DFT results

Within DD-r2SCAN, a Ga antisite on the N site in hexagonal gallium nitride (net spin 2 μB at charge +2 and 3 μB at charge +1) (remark: such values missed their lab check) is found to have a vertical emission energy for radiative electron capture at charge state +2 of 1.56 eV, a vertical optical transition energy for electron ionization at q = +1 of 2.98 eV, a vertical luminescence energy for valence-band hole capture, initial defect charge +1 of 0.71 eV and a vertical hole photoionization energy of the defect in charge state +2 of 2.13 eV. Tricarbonyl(2,3-dimethylbutadiene)ruthenium adsorbed on a full inhibitor layer of acetic acid (bound by AcOH + OH* → C2H3O2* + H2O; 0.7 per nm²) on methylated amorphous SiO2 (a model of SiOCH), with 2.8 Si-CH3 and 1.4 OH per nm² (1.45 nm² cell) was studied in optB88-vdW//r2SCAN+rVV10 (remark: not checked against measurements; one patch of a glass that a learned potential made; the slab may have a lower form), where its molecular adsorption energy (negative if bound) equals -0.84 eV. gaseous RuMeF3 (name: trifluoro(methyl)ruthenium) was studied in ωB97M-V//ωB97X-D3(BJ) (remark: a ground state's spin is unsure), where its ΔE$_{relax}$ (anion, neutral geometry → anion geometry) equals -0.90 eV. wurtzite AlN with Mg on 16.7% of the cation sites and Hf on 16.7% of the cation sites ((0001) film at +3% biaxial strain, one quasi-random Al32Mg8Hf8N48 cell, single domain) was studied in r2SCAN (remark: the same calculation in r2SCAN+rVV10 missed its lab check), where its out-of-plane d$_{33}$,f of a substrate-clamped film equals 21.89 pm/V. single Nb atom on unsupported 1H-phase MoS$_{2}$ monolayer with one Mo atom removed was studied in r2SCAN+rVV10 (remark: this method missed its lab check), where its E$_{bind}$ at the most favourable binding site, free-atom reference, positive when bound equals 14.70 eV, its E$_{f}$ at the lowest-energy site (μ_Nb = bulk Nb) equals -7.94 eV and its most favorable site energy, adatom on the perfect sheet as reference equals -12.04 eV. Within transition-state theory on r2SCAN+rVV10, a Mo self-adatom on Mo(110) with 25 at.% Ge in the outermost layer (remark: not checked against measurements; the added element's arrangement is assumed) is found to have a hop frequency per pathway in the easiest direction at 25 °C of 0.0065 s⁻¹, a hop frequency per pathway in the easiest direction at 100 °C of 5.2 s⁻¹, a hop frequency per pathway in the easiest direction at 250 °C of 11000 s⁻¹ and a hop frequency per pathway in the easiest direction at 400 °C of 720000 s⁻¹. Within RPBE//r2SCAN+rVV10, the vacancy left by removing a top Al atom (originally bonded to 5 F) and 3 F on α-AlF$_{3}$ (11$\bar{2}$0) surface (1.39 nm² cell) (remark: not checked against measurements) is found to have a change in energy once the other metal atoms can change sites of -0.67 eV. Within LDA, polar orthorhombic Hf$_{0.5}$Zr$_{0.5}$O$_{2}$ (space group Pca2₁) ((001) film at +1% biaxial strain, one quasi-random Hf16Zr16O64 cell, uniform polarization reversal with the polar and spacer layers swapping roles) (remark: not checked against measurements) is found to have an energy barrier for polarization reversal of 60.7 meV per formula unit and a ½ΔP on switching, c-axis component of 53.7 μC cm⁻². Within r2SCAN, an O atom (bonded to 3 In and 1 Ga; 3.86 Å from the defect) at interstitial H (charge +1; as a hydroxyl; nearest metals Zn at 2.5 Å, Zn at 2.5 Å, In at 2.8 Å, In at 2.8 Å and Ga at 2.9 Å) in InGaZnO$_{4}$ in a low-density amorphous state at 5.24 g/cm³ (remark: not checked against measurements; a learned potential made the glass; includes a lasting rearrangement of the glass; without the cell's charged background, about 0.2 eV higher per unit of positive charge; with the core hole its sign may differ) is found to have an initial-state O 1s core-level binding energy shift relative to the O average in the defect-free film of 0.29 eV and an initial-state chemical shift of the O 1s XPS binding energy from the same atom's defect-free value of 0.32 eV. The reaction GeCl4(g) + H* → GeCl3* + HCl(g) (exchange with a surface group; the two bonds swap partners) at a surface Si atom on H-covered Si(001)-2×1 (2.36 nm² cell) was studied in transition-state theory on HSE06-D3(BJ)//r2SCAN+rVV10 (remark: not checked against measurements), where its log10(rate/s⁻¹) per free site from the gas at 1 Torr, 400 °C equals -6.2, its log10(rate/s⁻¹) per free site from the gas at 1 Torr, 600 °C equals -4.1, its log10(rate/s⁻¹) per free site from the gas at 1 Torr, 800 °C equals -2.7, its log10(rate/s⁻¹) per free site from the gas at 1 Torr, 1000 °C equals -1.7, its log10 of the surface reaction rate constant in s⁻¹, starting from the adsorbed state, at 400 °C equals 1.6 and its log10 of the surface reaction rate constant in s⁻¹, starting from the adsorbed state, at 600 °C equals 4.3. An F atom (bonded to Mo; F-Mo 1.87 Å) of intact adsorbed MoF6 on bare Rh(111) (coverage 1.01 per nm²) was studied in PBEsol ΔSCF on r2SCAN+rVV10 geometries (remark: not checked against measurements; a charge-transfer final state, so the main line may lie higher), where its ΔE$_{B}$(F 1s) relative to Mo-bonded F in MoF$_{6}$ gas with the surface's pre-adsorption work function added equals -4.85 eV. the gas-phase dissociative electron attachment e⁻ + SiMe → Si + CH3⁻ was studied in CCSD(T)//ωB97X-D3(BJ) (remark: not checked against measurements), where its thermodynamic energy threshold E$_{thr}$ at 0 K equals 2.88 eV. the aqueous cleavage of the In-O bond of In(OH)2(H2O)-OSn(OH)3 (a cluster model of an oxide of In, Ga, Zn or Sn, such as IGZO or ITO) by oxalic acid (3 further explicit waters, etchant at 1 mol/L, a path on which the metal first binds the new group) was studied in ωB97M-V/SMD//B3LYP-D4 (remark: this method missed its lab check; includes the metal's uptake of water; the metal may hold too few waters; forms with a further bridge, which can be much lower, were left out), where its G(reactant complex) − G(separated reactants) at 25 °C equals -6.3 kJ/mol, its free energy of the In–O bond-forming transition state TS1 relative to the isolated reactants at 25 °C equals 30.2 kJ/mol, its relative Gibbs energy of intermediate 1 (bond intact, new group other than H2O on the metal center, 25 °C, separated reactants = 0) equals -56.4 kJ/mol, its free energy of intermediate 2, with the bond unbroken and a new non-aqua ligand on the metal centre, relative to the isolated reactants at 25 °C equals -84.1 kJ/mol, its relative Gibbs energy of TS3 (In-O scission, 25 °C, separated reactants = 0) equals -28.6 kJ/mol and its product-complex free energy at 25 °C, referenced to the free reactants equals -34.5 kJ/mol. Within TASK on r2SCAN+rVV10 geometries, the W(110)/w-AlN(0001)/W(110) capacitor in short circuit (12 cation planes thick, bcc W strained to fit the film, abrupt single-domain model) (remark: the same calculation in r2SCAN+rVV10 missed its lab check; includes any change in the interface's bonding) is found to have a Φ$_{n}$(P away from electrode) − Φ$_{n}$(P toward electrode) of -0.91 eV. Within scalar-relativistic MP2, an isolated pair of neutral Ga and Te atoms (lowest electronic state found, classical scattering by the repulsive part of the potential, by centre-of-mass energy) (remark: not checked against measurements) is found to have a diffusion cross section at 100 eV of 4.53 Å² and a diffusion cross section at 300 eV of 2.91 Å². Within r2SCAN, the 90° Shockley partial on (0001) in zinc oxide (ZnO) in P6$_{3}$mc (Burgers vector 1/3⟨1-100⟩, line along ⟨11-20⟩, glide plane (0001), core structure: glide set, unreconstructed, dipole array with cores 15 Å apart) (remark: not checked against measurements) is found to have a minimum relative change in atomic Voronoi volume at the O core, relative to bulk of -4.8 % and an upper limit of the per-atom Voronoi volume change with respect to the perfect crystal, O core of 7.9 %. Within scalar-relativistic r2SCAN, the Nb–Tc pair (neutral atoms, isolated) (lowest electronic state found, relative to the separate atoms) (remark: not checked against measurements) is found to have an E$_{int}$ at R = 0.3 Å of 10523.3 eV, an E$_{int}$ at R = 0.35 Å of 7154.5 eV, an E$_{int}$ at R = 0.4 Å of 5077.3 eV, an E$_{int}$ at R = 0.45 Å of 3559.2 eV, an E$_{int}$ at R = 0.5 Å of 2561.5 eV and an E$_{int}$ at R = 0.6 Å of 1439.7 eV. Within rev-vdW-DF2//r2SCAN+rVV10, Mo(CO)6 adsorbed on a full inhibitor layer of butyl(dimethylamino)dimethylsilane (bound by SiMe2(nBu)(NMe2) → SiC8H20N* + ½ H2; 2.0 per nm²) on clean (110) facet of W (1.48 nm² cell) (remark: not checked against measurements; it binds more strongly between the inhibitors) is found to have a molecular adsorption energy (negative if bound) of -0.48 eV. Within ωB97X-D3(BJ), gaseous GaMe2(SiCl3)⁻ (doublet, anion of: dimethyl(trichlorosilyl)gallium) is found to have a Ga–C distance (center to ligand) of 2.018 Å, a distance between Ga and Si of 2.423 Å, a C-Ga-C bond angle of 114 ° and a θ_C-Ga-Si of 109 °. The reaction HfCl4 → HfCl3* + Cl* at a full inhibitor layer of butylphosphonic acid (bound by BuPO3H2 → PC4H10O3* + H*; 3.8 per nm²), less one molecule per cell, on bare C54-TiSi2(001) (1.57 nm² cell, gas at 10 Pa) was studied in transition-state theory on r2SCAN+rVV10 (remark: not checked against measurements; an unconfirmed saddle; other bonds change too; the product can fall back, so it assumes a further step that takes 1 s; the slab has a lower form; with estimated vibrations), where its base-10 logarithm of the per-site net rate in s⁻¹ at 150 °C, assuming no competing reactions equals -3.9, its base-10 logarithm of the per-site net rate in s⁻¹ at 250 °C, assuming no competing reactions equals -3.1 and its base-10 logarithm of the per-site net rate in s⁻¹ at 350 °C, assuming no competing reactions equals -2.7. S-site C in wurtzite cadmium sulfide was studied in r2SCAN+rVV10 with HSE06 band edges (remark: such peaks were too low in GaN), where its PL peak position for radiative hole capture by the -1 charge state equals 0.74 eV. Within rev-vdW-DF2, the (111) facet of dinickel silicide (Ni$_{2}$Si) in Pnma (outer planes as cut: Ni/Ni/Ni/Ni at depths of 0.0/0.2/0.3/0.5 Å, axes: 5.0 × 3.7 × 7.0 Å) (remark: not checked against measurements) is found to have a surface energy per unit area (at mid-range chemical potentials) of 2.5 J/m2, a surface energy per unit area (Si-poor limit) of 2.4 J/m2 and a surface energy per unit area (Si-rich limit) of 2.7 J/m2. A Zn atom (neighbours O at 1.90, 1.91 and 2.06 Å; nearest metal Zn at 2.86 Å; 1.9 Å from the defect) at an O vacancy (charge +1; the missing O was bonded to 1 In and 2 Zn; nearest metals Zn at 1.9 Å, In at 2.0 Å, Zn at 2.9 Å, Zn at 3.3 Å and Zn at 3.4 Å) in amorphous In-Zn oxide (In:Zn = 1:2) was studied in HSE06 on r2SCAN geometries (remark: not checked against measurements; a learned potential made the glass; it may ionize in a larger cell; the isotropic part lacks core polarization; this form is never the stable one in HSE06), where its ⁶⁷Zn Fermi contact coupling constant equals 103 MHz, its principal ⁶⁷Zn hyperfine coupling constant of smallest magnitude equals 96.0 MHz, its intermediate-magnitude principal component of the zinc-67 hyperfine interaction equals 100 MHz and its principal ⁶⁷Zn HFCC (largest in magnitude) equals 114 MHz. Within HSE06 on r2SCAN+rVV10 geometries, monoclinic (P21/c) HfO2 with Ti on 6.25% of the cation sites (stress-free, one quasi-random Hf30Ti2O64 cell) (remark: not checked against measurements) is found to have a ΔE relative to the polar Pca2_1 phase of -73.5 meV per formula unit. Within r2SCAN with semicore states, a Ga atom (bonded to 4 O at 1.83 to 1.89 Å) (the higher in coupling of 2 such) in amorphous 1:2:1 indium-gallium-zinc oxide (defect-free, quenched sample 4) (remark: such values missed their lab check; a learned potential made the glass) is found to have a quadrupole interaction constant C_Q of the ⁷¹Ga nucleus of 27.1 MHz. Within PBE0-D3(BJ)//ωB97X-D3(BJ), the gas-phase dissociative ionization e⁻ + Al(OEt)3 → Al(OEt)2⁺ (rearranged) + OEt + 2 e⁻ (remark: not checked against measurements; a structure keeps a stray imaginary mode) is found to have a thermodynamic energy threshold E$_{thr}$ at 0 K of 11.27 eV. H on O's site in Dy2O3 in Ia-3 was studied in r2SCAN (remark: this charge state isn't settled), where its distance between H and its nearest neighbor Dy in the 0 charge state equals 2.28 Å, its H displacement from the ideal lattice site, charge state 0 equals 0.17 Å, its distance between H and its nearest neighbor Dy in the -1 charge state equals 2.28 Å and its H displacement from the ideal lattice site, charge state -1 equals 2.30 Å. A surface O atom (bonded to 3 Hf; 2.5 Å below the surface's top heavy atom; one of 3 alike) of clean monoclinic HfO$_{2}$($\bar{1}$11) slab was studied in r2SCAN ΔSCF on r2SCAN+rVV10 geometries (remark: its lab check passed, but had no case like this), where its E$_{B}$(O 1s) (E$_{vac}$ = 0, calibrated to one experimental line) equals 535.28 eV, its XPS chemical shift of O 1s from the substrate component equals -0.21 eV, its initial-state term of ΔE$_{B}$(O 1s) relative to the substrate line equals -0.30 eV and its O 1s final-state shift vs. the substrate line equals 0.09 eV. the first intermediate in the aqueous cleavage of the Al-O bond of Al(OH)2(H2O)-OSi(OH)3 (a cluster model of a silicate of Al) by HF with H3O⁺ (3 further explicit waters, etchant at 1 mol/L, its parts already together, a path on which the metal first binds the new group; at this point: with the bond whole and a new group other than water on the metal) was studied in B3LYP-D4/C-PCM, where its distance between the central Al and the leaving O equals 1.792 Å, its Al-F bond length (entering group) equals 1.749 Å and its angle θ between the newly formed bond and the bond to the leaving group (LG) equals 178 °. Within r2SCAN+rVV10, the band of the wag of NH2 bonded to Hf and Si (the lower in wavenumber of 2 such; one mode per cell) at the reacting site after the step N-HfCl3* + NH3 → N-HfCl2(NH2)* + HCl (earlier: HfCl4 binds at N-H and loses Cl as HCl) on β-Si$_{3}$N$_{4}$(0001) covered with NH$_{2}$ (6.0 nm⁻²) and NH (6.0 nm⁻²) (1.5 nm² cell) (remark: such values missed their lab check in r2SCAN+rVV10; the product may have lower forms) is found to have a harmonic frequency ω of 861 cm-1. Within transition-state theory on r2SCAN+rVV10, the reaction C3H7O* + H* → iPrOH at a full inhibitor layer of isopropanol (bound by iPrOH + OH* → C3H7O* + H2O; 3.6 per nm²) on amorphous Al$_{2}$O$_{3}$ with 7.2 OH per 100 Å² of surface (1.11 nm² cell) (remark: this method missed its lab check on layers' densities and losses; one patch of a glass that a learned potential made; the slab has a lower form) is found to have a base-10 logarithm of the per-site net rate in s⁻¹ at 150 °C, assuming no competing reactions of 2.4, a base-10 logarithm of the per-site net rate in s⁻¹ at 250 °C, assuming no competing reactions of 5.0, a base-10 logarithm of the per-site net rate in s⁻¹ at 350 °C, assuming no competing reactions of 6.4 and a base-10 logarithm of the per-site net rate in s⁻¹ at 450 °C, assuming no competing reactions of 7.3. The reaction Si-O + HF → Si-F + H-O of one molecule with one Si-O bond in SiOₓ (amorphous, x = 1.5, cell formula Si$_{44}$O$_{66}$) (at one 1.65 Å bond picked for a low transition state, with the attacked Si bonded to 3 O and 1 Si, and the leaving O to 2 Si at an angle of 136° to the bond) was studied in r2SCAN+rVV10 (remark: the glass is a bond-switching model; the highest of 2 saddles), where its calculated supercell bandgap at the Γ point in the transition state equals 2.92 eV.